hybrid DFT (HSE06) run on LiAgMnS₂ (space group #43) (remark: from a coarse k-mesh) finished: average altermagnetic spin splitting (HSE06) = 0.075 eV